{"compound": "rhombohedral GeTe", "system": "gold substitutional on germanium, 25% Au doping, -1.6% biaxial strain in the (0001) plane", "method": "r2SCAN", "calculated electronic gap between occupied and empty levels [eV]": 0.000}
{"compound": "perovskite-type RbNbO3", "space_group": "#38", "system": "neutral niobium monovacancy, 30 atoms/cell", "method": "PBE0@PBE", "calculated electronic gap between occupied and empty levels [eV]": 3.754, "total spin moment per cell [Bohr magnetons]": 1, "max. atomic spin moment ms [Bohr magnetons]": 0.246}
{"compound": "trigonal BaCd2CTe", "space_group": "#156", "method": "PBE+D3", "calculated electronic gap between occupied and empty levels [eV]": 0.018}
{"compound": "trigonal PbSi5C6", "space_group": "#156", "system": "nitrogen substitutional on carbon (site 6 of 6), 16.7% N-doped", "method": "PBE", "calculated electronic gap between occupied and empty levels [eV]": 0.000}
{"compound": "monoclinic Sn3Ge2Si11", "space_group": "#8", "system": "neutral tin-on-silicon antisite defect (site 11 of 11), 48 atoms/cell", "method": "MS2", "calculated electronic gap between occupied and empty levels [eV]": 0.143}
{"compound": "trigonal In5AlN6", "space_group": "#156", "system": "sulfur substitutional on nitrogen (site 6 of 6), substitution level 1/18", "method": "PBE", "calculated electronic gap between occupied and empty levels [eV]": 0.000}
{"compound": "Hg2Zn4Se5Te", "space_group": "P3m1", "system": "Tl substituting for Hg (next to 4 Se), 25% Tl", "method": "r2SCAN+D3(BJ)", "remark": "doubtful: the moment doesn't fit the electron count, so bands are partly filled on this k-mesh", "calculated electronic gap between occupied and empty levels [eV]": 0.000}
{"compound": "tetragonal In2AsP", "space_group": "#115", "method": "PBEsol", "calculated electronic gap between occupied and empty levels [eV]": 0.059}